| formula | symmetry | system | functional | remark | density of states within about 0.2 eV of the Fermi level [states/eV per atom] |
|---|---|---|---|---|---|
| MgScPt | P-62m | (10-10) surface, 12.3 Å film | HSE06 | - | 0.569 |
| TaCu2 | P6/mmm | (11-20) surface, 8.4 Å film | PBEsol | - | 0.877 |
| SrAu3Si2 | C2/m | (1 0 0) face, film 14.6 angstroms in thickness | rev-vdW-DF2 | doubtful | 0.273 |
| W5Mo3 | P4/mmm | - | vdW-DF3-opt2 | doubtful | 0.485 |